Computed values

Calculations on the (110) surface of Rb2CdZn2O4 (C2/m) (6.5 Å film) with GAM (remark: doubtful: it includes the strain energy of another functional's geometry) yield a surface energy γ of 0.4 J m-2. Calculations on the (010) surface of CoPS (Pmn21) (4.4 Å film) with mBEEF (remark: doubtful: it includes the strain energy of another functional's geometry) yield a surface energy γ of 1.4 J m-2. With vdW-DF3-opt1, we obtain for a (010)-oriented CdSbO2Cl surface (P21/m) (6.0 Å slab) (remark: doubtful: it includes the strain energy of another functional's geometry) a surface energy γ of 0.6 J m-2. With r2SCAN, we obtain for a (001)-oriented NiCu8 surface (I4/mmm) (7.1 Å slab) a surface energy γ of 1.9 J m-2. With r2SCAN, we obtain for a (001)-oriented HfNi4P2 surface (P42/mnm) (8.8 Å slab) a surface energy γ of 2.1 J m-2. Calculations on a (010)-oriented Mg2AgInSe4 surface (Cm) (6.4 Å slab) with r2SCAN+rVV10 yield a surface energy γ of 0.5 J m-2. With PBEsol, we obtain for a (010)-oriented YbH2O2Cl surface (P21/m) (5.3 Å slab) a surface energy γ of 0.6 J m-2. With r2SCAN, we obtain for the (10-10) surface of TiNi2 (P63/mmc) (8.1 Å film) a surface energy γ of 2.4 J m-2.